We ran r2SCAN+rVV10 on P63/mmc Mg(0001) on Fm-3m ZrN(100) and found that its work of separation is 1.25 J/m², its shortest distance across is 2.31 Å and its contact potential is 1.72 eV.
We ran r2SCAN+rVV10 on aluminum(100) on Pd₅B₂(100), fit 3 and found that its work of separation is 3.76 J/m² and its shortest distance across is 2.39 Å.